Computed values

crystal & symmetry & case & method & remark & density of states within about 0.4 eV of the Fermi level [states/eV per atom] \\
\hline
Si$_3$U & Pm$\bar{3}$m & U-site Hf, 12.5% Hf doping & HSE06 & - & 0.457 \\
PdCuIn4 & P4/mmm & - & LDA & doubtful & 0.347 \\